Simulation summary

crystal & symmetry & case & functional & remark & ΔEf [eV/atom] \\
\hline
ScNiSn & Pnma & - & HSE06 hybrid DFT & doubtful: it includes the strain energy of another functional's geometry & -0.7 \\
Cd2Hg2ZnS5 & I-4m2, no. 119 & - & r2SCAN meta-GGA & - & -0.6 \\
TiPt2CuAl2 & P2/m, no. 10 & - & r2SCAN meta-GGA & - & -0.5 \\
barium orthostannate (Ba2SnO4) & Ama2, no. 40 & - & DFT (PBEsol) & - & -2.3 \\
Ni8Sb & I4/mmm, no. 139 & - & DFT (PBEsol) & - & -0.1 \\
Mg2LaPd & Cmcm & - & HSE06 hybrid DFT & - & -0.6 \\
Bi3S4 & R-3m, no. 166 & - & rVV10 & - & -0.4 \\
hafnium germanate (HfGeO4) & I41/amd, no. 141 & - & DFT-LDA & - & -3.0 \\
CsRb3Pd2H4 & Amm2, no. 38 & - & r2SCAN meta-GGA & - & -0.3 \\
Ru3Ga2Al & Cmmm, no. 65 & - & PET-OMAD-S (machine-learned potential) & - & -0.4 \\
KHgTlTe & F-43m, no. 216 & - & LAK & doubtful: it includes the strain energy of another functional's geometry & -0.6 \\
GST124 (GeSb2Te4) & Pbam, no. 55 & nanosheet, number of layers: 1 & r2SCAN+rVV10 & - & 0.1 \\